At the dielectric-dependent range-separated hybrid r2SCAN level, an adatom of F on free-standing monolayer h-BN (remark: depends on the cell's size; the conduction band edge is a weakly bound state; such values missed their lab check) shows a donor ionization energy (1+/0) of 7.52 eV.
At the HISS level, oxygen vacancy (V_O) in amorphous gallium zinc oxide with Ga:Zn = 1:1 (independent structural model 2 with 162 atoms) (remark: a learned potential made the glass; not checked against measurements) shows an EC − ε(+2/0) with each charge state at its lowest-energy site of 0.06 eV.
At the DD-PBE0 level, a-InGaZnO4 with interstitial H (mean of the samples) (remark: a learned potential made the glass; not checked against measurements) shows a (+1/-1) CTL below the CBM (minimum-energy site for each charge, hydridic H only at -1) of -0.45 eV.
At the DFT-HSE06 level, H interstitial in amorphous Ga-Zn-O (Ga:Zn = 5:1) (independent structural model 6 with 174 atoms) (remark: a learned potential made the glass; not checked against measurements; the RPA puts such levels lower in energy) shows a (+1/-1) CTL below the CBM (minimum-energy site for each charge, hydridic H only at -1) of -0.47 eV and an EC − ε(+1/-1) with each charge state at its lowest-energy site of -0.34 eV.